Task: estimate the DFT-PBEsol result for CdK2Br2Cl2 (C2/m) ((001) biaxial strain, ε = -1.5%) (remark: without LO-TO splitting).
Answer: highest Γ-point phonon frequency 226 cm⁻¹

Task: estimate the r²SCAN+rVV10 result for Hf2ZrSnSe8 (C2/m) (remark: without LO-TO splitting).
Answer: highest Γ-point phonon frequency 237 cm⁻¹

Q: What does DFT-PBEsol give for CuSrSeF (P4/nmm) (-2% axial strain in the [110] direction) (remark: without LO-TO splitting)?
A: The highest Γ-point phonon frequency is 315 cm⁻¹.

Q: What does PET-OMAD-S+D3(BJ) (machine-learned potential) give for Y2Se2Te (Immm) (remark: without LO-TO splitting)?
A: The highest Γ-point phonon frequency is 208 cm⁻¹.

Task: estimate the PET-MAD-S 1.6 (machine-learned potential) result for Cu2V3 (I4/mmm) (at 6 gigapascals) (remark: without LO-TO splitting).
Answer: highest Γ-point phonon frequency 331 cm⁻¹

Task: estimate the SevenNet-0 (machine-learned potential) result for Co4TiSc (F-43m) (remark: without LO-TO splitting).
Answer: highest Γ-point phonon frequency 380 cm⁻¹

Task: estimate the PET-MAD-S 1.6 (machine-learned potential) result for TiGe (P4/mmm) (remark: without LO-TO splitting).
Answer: highest Γ-point phonon frequency 284 cm⁻¹

Q: What does DFT-PBEsol give for Pb2ZnSe3 (P-3m1) (remark: without LO-TO splitting)?
A: The highest Γ-point phonon frequency is 160 cm⁻¹.